Task: estimate the optB88-vdW//rev-vdW-DF2 result for SiH4 on the Si-terminated RhSi(011) surface (MnP type, axes b < a < c) with a precoverage of 8.8 Cl per nm² (slab area 1.58 × 10⁻¹⁴ cm² per cell) (remark: the same calculation in rev-vdW-DF2 missed its lab check on clean surfaces).
Answer: adsorption energy (negative if bound) -0.27 eV

Task: estimate the rev-vdW-DF2 result for MoBr4 adsorbed on C2H5-precovered Mo(110) with 3.6 C2H5 per nm² (slab area 1.12 × 10⁻¹⁴ cm² per cell) (remark: this method missed its lab check on clean surfaces; an adsorbed state may be short-lived).
Answer: adsorption energy (negative if bound) -4.92 eV